{"formula": "wurtzite AlN", "case": "pair made of Ga substituting for Al and Zr substituting for Al, charge 0, spin 1/2, about Cs symmetry, nucleus: N with 3 Al at 1.85 to 1.87 Å and 1 Zr at 2.14 Å, 2.14 Å from the atom with the most spin", "xc": "r2SCAN on HSE06 geometries", "remark": "the sign means little, as η is near 1", "quadrupolar coupling constant CQ for nitrogen-14 [MHz]": 0.56}